hydroxylated (-111) surface of monoclinic HfO2 with 2.3 terminal and 2.3 bridging OH groups per nm², N atom (in C4H13HfN2; bonded to 2 C and Hf, and to Hf of the surface) of the adsorbed product of the step O-Hf(NMe2)3* → O-HfH(NMe2)2* + MeN=CH2 (earlier: Hf(NMe2)4 binds at O-H and loses NMe2 as HNMe2), surface concentration Γ = 0.76 nm⁻²
functional: HSE06 ΔSCF on r²SCAN+rVV10 geometries
remark: its lab check passed, but had no case like this; the product may have lower forms
E_B(N 1s) (adsorbate-free surface E_vac = 0, calibrated to one experimental line): 403.21 eV

La substituting for Si in a stack of amorphous SiO2 sandwiched between TiN(001) electrodes, with 1.7 nm⁻² of excess O, 4-fold O-coordinated site in a-SiO2, 9.8 Å from the electrode's outermost plane at interface 2, 8.6×10¹³ cm⁻²
functional: LAK
remark: one site in one model; includes another atom's leaving its site; includes a wider rearrangement of the stack; not checked against measurements
formation energy at the electrode's Fermi level (against double hcp La and Si): -1.50 eV

amorphous SiO2 surface with an OH density of 4.1 nm⁻², reaction O-H* + CoCp2 → O-Co(C5H5)* + CpH (CoCp2 = bis(cyclopentadienyl)cobalt) at a full inhibitor layer of bis(dimethylamino)dimethylsilane (bound by SiMe2(NMe2)2 + H* → SiC4H12N* + C2H7N; 2.1 per nm²), less one molecule per cell,, 1.45 nm² periodic slab, gas held at 10 Pa
functional: transition-state theory on optB88-vdW//r²SCAN+rVV10
remark: not checked against measurements; from a constrained structure, not a true saddle; one patch of a glass that a learned potential made; the reference layer relaxed to a lower form; the slab has a lower form; with estimated vibrations
E_a(from adsorbed state, 250 °C) in the Arrhenius rate law: 1.17 eV
log k (base 10, k in s⁻¹) for the surface reaction from the adsorbed state at 250 °C: -0.1
log10 of the backward rate constant (s⁻¹) at 250 °C: 4.3
log10 of the reactive uptake coefficient at 250 °C: -8.3

the reaction C2H6* → 2 CH3* on Al/Co-terminated CoAl(110)
functional: optB88-vdW//rev-vdW-DF2
remark: the same calculation in rev-vdW-DF2 missed its lab check; only an estimate, as no saddle converged
intrinsic activation energy of the surface step, from the adsorbed reactant: 2.54 eV
saddle-point energy with respect to the gaseous reactant: 2.27 eV

H solute at the Σ13(320)[001] symmetric tilt grain boundary of fcc Cu, with 1.45 solute atoms per square nanometre
functional: r2SCAN
remark: this method missed its lab check
E_seg at the most stable site (reference: most stable site in bulk Cu, negative = bound): -0.26 eV

amorphous mixed oxide of indium, gallium and zinc in the atomic proportions 1:3:2, O atom (of a hydroxyl; neighbours Ga at 1.96 Å (which has 5 O), Zn at 2.21 Å (5 O); H at 0.966 Å; 0.97 Å from the defect) at interstitial H (charge -1; as a hydroxyl; nearest metals Ga at 2.4 Å, Zn at 2.6 Å, In at 2.9 Å, Zn at 3.0 Å and Zn at 3.0 Å)
functional: r2SCAN
remark: such values missed their lab check; a learned potential made the glass; metals trap two of the electrons, and in HSE06 such forms are almost never as stable as charge +1; includes a lasting rearrangement of the glass; the sign means little, as η is near 1
C_Q(¹⁷O): -7.16 MHz
EFG asymmetry parameter η: 0.98

dissociation of adsorbed CF2O into adsorbed CF2 and O on Ir(111)
functional: optB88-vdW//rev-vdW-DF2
remark: not checked against measurements
energy of reaction with all species adsorbed separately: 0.02 eV

La,Al-codoped polar orthorhombic (Pca2_1) HfO2 with La on 3.12% and Al on 3.12% of the cation sites and compensating vacancies on 1.56% of the O sites, stress-free, Hf30LaAlO63 SQS supercell, one configuration
functional: r²SCAN+rVV10
average effective coordination number of O: 3.3
average length of bonds to O: 2.121 Å

gas-phase reaction SiMe2(OMe)2 + HF → SiMeF(OMe)2 + CH4
functional: transition-state theory on PBE0-D3(BJ)
remark: not checked against measurements; the barrier from the reactants' complex may be much higher
log10(k_obs/s⁻¹) under pseudo-first-order conditions, 100 Pa co-reactant, 200 °C: -11.6
log10(k_obs/s⁻¹) under pseudo-first-order conditions, 100 Pa co-reactant, 300 °C: -9.2
log10(k_obs/s⁻¹) under pseudo-first-order conditions, 100 Pa co-reactant, 400 °C: -7.5

non-crystalline InGaZnO4, O atom (bonded to 1 In and 3 Zn; 2.42 Å from the defect) at an O vacancy (charge +2; the missing O was bonded to 2 Ga and 1 Zn; nearest metals Ga at 1.6 Å, Zn at 1.9 Å, Zn at 2.5 Å, Ga at 2.8 Å and Zn at 3.1 Å)
functional: HSE06 on r²SCAN geometries
remark: such values missed their lab check; a learned potential made the glass; includes a lasting rearrangement of the glass
C_Q(¹⁷O): -2.01 MHz

bare RuAl(110), surface Ru atom (bonded to 6 Al and 4 Ru, and to O of the adsorbate; level with the adsorbate-free surface's top heavy atom; one of 4 alike) beside reacted H2O2 (split into 2 × OH (on Al and Ru)), coverage 1.00 per nm²
functional: r²SCAN ΔSCF on r²SCAN+rVV10 geometries
remark: its lab check passed, but had no case like this; its calibration, in a metal, may not carry over; other products may be lower
BE(Ru 3d5/2) relative to the Fermi edge with single-line experimental calibration: 278.65 eV

HfO2 (polar orthorhombic Pca2₁) doped with Pr on 12.5% of the cation sublattice and charge-balanced by vacancies on 3.12% of O sites, fully relaxed, one Hf28Pr4O62 special quasirandom structure (SQS), single-domain, x_1 along the long axis and x_3 along P, with P referenced to fluorite
functional: PBEsol
remark: not checked against measurements; the polar phase is strongly distorted
elastic stiffness constant C44: 73 GPa
elastic stiffness constant C55: 61 GPa
elastic stiffness constant C66: 82 GPa

a vacancy of S in free-standing monolayer 1T-SnS2
functional: dielectric-dependent range-separated hybrid r²SCAN
remark: a charge is only barely stable; such values missed their lab check
(−/2−) thermodynamic transition level above the valence band edge: 3.58 eV
(−/2−) thermodynamic transition level below the conduction band edge: 0.01 eV
vacuum-referenced (-1/-2) charge transition level: -4.45 eV

Al_In-H complex near the amorphous Al2O3/bixbyite In2O3(001) interface, 1.1 Å inside the bixbyite In2O3 layer, measured from interface 1
functional: r2SCAN
remark: one site in one model; not checked against measurements
energy gain on capture of a free H atom (positive if bound) without change of the charge state +1: 5.07 eV
H binding energy E_b (vs. free atom, E_F at the bixbyite In2O3 VBM, positive = bound): 5.07 eV
energy released on binding a free H atom with the Fermi level in the middle of the band gap of bixbyite In2O3: 4.44 eV
energy released on binding a free H atom with the Fermi level at the bottom of the conduction band of bixbyite In2O3: 3.60 eV

SiClF2 adsorbed on the Co/Si-terminated CoSi2(110) surface
functional: rev-vdW-DF2
shortest interfacial Si–Co bond, adsorbate Si to surface Co: 2.23 Å
shortest silicon-silicon bond from adsorbate to surface: 2.92 Å
shortest interfacial Cl–Co bond, adsorbate Cl to surface Co: 2.44 Å
internal F-Si bond length of the adsorbate: 1.61 Å
internal Si-Cl bond length of the adsorbate: 2.27 Å

Rh(100) + 27.9 O/nm² (adsorbed on the bare surface), reaction O(g) → O(surface), periodic surface cell, 1.15 nm² in area
functional: RPBE//r²SCAN+rVV10
remark: r2SCAN+rVV10 missed its lab check; a rebuilt layer, which a real surface needn't reach
mean energy change of the reaction on going from zero to this coverage: -3.78 eV